Simulation summary

When SrIr3Ge7 (space group R-3c) is calculated with DFT-r2SCAN, the ε″ (interband, 3 eV) is 19 and the ε″ (interband, 5 eV) is 15.
When TaNiSi (space group Pnma, #62) is calculated with DFT-r2SCAN, the ε″ (interband, 3 eV) is 15 and the ε″ (interband, 5 eV) is 11.
We ran DFT-r2SCAN on Ba2Cu6GaSi (space group R-3m, #166) and found that its ε″ (interband, 0.5 eV) is 70, its ε″ (interband, 0.75 eV) is 54, its ε″ (interband, 1 eV) is 31, its ε″ (interband, 1.25 eV) is 23, its ε″ (interband, 1.5 eV) is 22 and its ε″ (interband, 2 eV) is 12.
When Y3Ga9Al2 (space group Immm, #71) is calculated with DFT-r2SCAN, the ε″ (interband, 0.5 eV) is 103, the ε″ (interband, 0.75 eV) is 80, the ε″ (interband, 1 eV) is 66, the ε″ (interband, 1.25 eV) is 53, the ε″ (interband, 1.5 eV) is 41 and the ε″ (interband, 2 eV) is 30.
When Sn4BiSb (space group Pmmm, #47) is calculated with r2SCAN+rVV10, the ε″ (interband, 3 eV) is 6.6 and the ε″ (interband, 5 eV) is 3.8.
When Ti2TaPt5 (space group Ibam, #72) is calculated with DFT-r2SCAN, the ε″ (interband, 3 eV) is 24 and the ε″ (interband, 5 eV) is 12.
When VPtGa (space group Cmmm, #65) is calculated with DFT-r2SCAN, the ε″ (interband, 0.5 eV) is 41, the ε″ (interband, 0.75 eV) is 23, the ε″ (interband, 1 eV) is 23, the ε″ (interband, 1.25 eV) is 26, the ε″ (interband, 1.5 eV) is 23 and the ε″ (interband, 2 eV) is 20.
When LaAu4 (space group I4/mmm, #139) is calculated with DFT-r2SCAN, the ε″ (interband, 0.5 eV) is 50, the ε″ (interband, 0.75 eV) is 35, the ε″ (interband, 1 eV) is 22, the ε″ (interband, 1.25 eV) is 21, the ε″ (interband, 1.5 eV) is 24 and the ε″ (interband, 2 eV) is 14.
When NiPdCuZn (space group F-43m) is calculated with DFT-r2SCAN, the ε″ (interband, 3 eV) is 8.8 and the ε″ (interband, 5 eV) is 4.9.
When Sc3CSbN (space group P-3m1, #164) is calculated with DFT-r2SCAN, the ε″ (interband, 3 eV) is 8.8 and the ε″ (interband, 5 eV) is 7.6.
We ran DFT-r2SCAN on LaY2MgN (space group P4/mmm, #123) and found that its ε″ (interband, 0.5 eV) is 28, its ε″ (interband, 0.75 eV) is 29, its ε″ (interband, 1 eV) is 18, its ε″ (interband, 1.25 eV) is 12, its ε″ (interband, 1.5 eV) is 13 and its ε″ (interband, 2 eV) is 18.
We ran r2SCAN+rVV10 on Zr4GeTe4 (space group C2/m) and found that its ε″ (interband, 3 eV) is 9.0 and its ε″ (interband, 5 eV) is 10.
We ran DFT-r2SCAN on YMn2Ga2C (space group P4/mmm) and found that its ε″ (interband, 0.5 eV) is 43, its ε″ (interband, 0.75 eV) is 30, its ε″ (interband, 1 eV) is 29, its ε″ (interband, 1.25 eV) is 24, its ε″ (interband, 1.5 eV) is 23 and its ε″ (interband, 2 eV) is 23.
We ran DFT-r2SCAN on SrAu2Al2 (space group I4/mmm, #139) and found that its ε″ (interband, 0.5 eV) is 66, its ε″ (interband, 0.75 eV) is 39, its ε″ (interband, 1 eV) is 36, its ε″ (interband, 1.25 eV) is 32, its ε″ (interband, 1.5 eV) is 20 and its ε″ (interband, 2 eV) is 9.8.
We ran DFT-r2SCAN on MnPdPt2 (space group P4/mmm, #123) and found that its ε″ (interband, 0.5 eV) is 40, its ε″ (interband, 0.75 eV) is 33, its ε″ (interband, 1 eV) is 33, its ε″ (interband, 1.25 eV) is 32, its ε″ (interband, 1.5 eV) is 30 and its ε″ (interband, 2 eV) is 22.
We ran r2SCAN+rVV10 on Ni2IrSe6 (space group C2/m, #12) and found that its ε″ (interband, 0.5 eV) is 47, its ε″ (interband, 0.75 eV) is 46, its ε″ (interband, 1 eV) is 41, its ε″ (interband, 1.25 eV) is 34, its ε″ (interband, 1.5 eV) is 27 and its ε″ (interband, 2 eV) is 18.
When MoRh3Zn2 (space group P4/mmm, #123) is calculated with DFT-r2SCAN, the ε″ (interband, 3 eV) is 19 and the ε″ (interband, 5 eV) is 7.8.
We ran DFT-r2SCAN on ZrTaZn4 (space group F-43m, #216) and found that its ε″ (interband, 3 eV) is 13 and its ε″ (interband, 5 eV) is 9.4.
We ran DFT-r2SCAN on V16SiC4 (space group C2/m, #12) and found that its ε″ (interband, 3 eV) is 20 and its ε″ (interband, 5 eV) is 9.7.
We ran DFT-r2SCAN on Dy3Se4 (space group I-43d, #220) and found that its ε″ (interband, 3 eV) is 2.4 and its ε″ (interband, 5 eV) is 11.
We ran DFT-r2SCAN on Au5Zn4 (space group P63/mcm, #193) and found that its ε″ (interband, 0.5 eV) is 184, its ε″ (interband, 0.75 eV) is 61, its ε″ (interband, 1 eV) is 34, its ε″ (interband, 1.25 eV) is 27, its ε″ (interband, 1.5 eV) is 17 and its ε″ (interband, 2 eV) is 13.
We ran r2SCAN+rVV10 on ScBi2 (space group I4/mmm, #139) and found that its ε″ (interband, 3 eV) is 11 and its ε″ (interband, 5 eV) is 7.5.
When Mn2CoAl (space group F-43m) is calculated with DFT-r2SCAN, the ε″ (interband, 3 eV) is 23 and the ε″ (interband, 5 eV) is 7.2.
When LaPt2Al5 (space group Immm) is calculated with DFT-r2SCAN, the ε″ (interband, 0.5 eV) is 34, the ε″ (interband, 0.75 eV) is 29, the ε″ (interband, 1 eV) is 32, the ε″ (interband, 1.25 eV) is 23, the ε″ (interband, 1.5 eV) is 21 and the ε″ (interband, 2 eV) is 23.
We ran DFT-r2SCAN on Pt7GaGe2 (space group I4/mmm, #139) and found that its ε″ (interband, 0.5 eV) is 57, its ε″ (interband, 0.75 eV) is 65, its ε″ (interband, 1 eV) is 31, its ε″ (interband, 1.25 eV) is 33, its ε″ (interband, 1.5 eV) is 33 and its ε″ (interband, 2 eV) is 27.
When Ca3Cu2Au4 (space group C2/m, #12) is calculated with DFT-r2SCAN, the ε″ (interband, 3 eV) is 6.8 and the ε″ (interband, 5 eV) is 4.4.
When LaIrP2 (space group R-3m, #166) is calculated with DFT-r2SCAN, the ε″ (interband, 0.5 eV) is 8.2, the ε″ (interband, 0.75 eV) is 16, the ε″ (interband, 1 eV) is 22, the ε″ (interband, 1.25 eV) is 18, the ε″ (interband, 1.5 eV) is 24 and the ε″ (interband, 2 eV) is 19.
We ran DFT-r2SCAN on Ba2Pt4SnSb3 (space group P-4m2, #115) and found that its ε″ (interband, 3 eV) is 7.3 and its ε″ (interband, 5 eV) is 7.6.
We ran r2SCAN+rVV10 on Rb2Zn5Sb4 (space group Cmcm, #63) and found that its ε″ (interband, 3 eV) is 21 and its ε″ (interband, 5 eV) is 7.2.
When Ta2Nb4Mo (space group P-1, #2) is calculated with DFT-r2SCAN, the ε″ (interband, 0.5 eV) is 98, the ε″ (interband, 0.75 eV) is 32, the ε″ (interband, 1 eV) is 16, the ε″ (interband, 1.25 eV) is 14, the ε″ (interband, 1.5 eV) is 16 and the ε″ (interband, 2 eV) is 20.
When LaRh2Cu4 (space group I4/mmm, #139) is calculated with DFT-r2SCAN, the ε″ (interband, 0.5 eV) is 78, the ε″ (interband, 0.75 eV) is 66, the ε″ (interband, 1 eV) is 51, the ε″ (interband, 1.25 eV) is 36, the ε″ (interband, 1.5 eV) is 26 and the ε″ (interband, 2 eV) is 19.
When MnNiRhGe (space group I-4m2, #119) is calculated with DFT-r2SCAN, the ε″ (interband, 0.5 eV) is 33, the ε″ (interband, 0.75 eV) is 20, the ε″ (interband, 1 eV) is 15, the ε″ (interband, 1.25 eV) is 18, the ε″ (interband, 1.5 eV) is 19 and the ε″ (interband, 2 eV) is 17.